Simulation summary

## HfTi3Al2 (P-3m1), Hf-site Ta (TaHf), 1 in 6
LDA results
remark: doubtful: it includes the strain energy of another functional's geometry
energy of substitution: 0.18 eV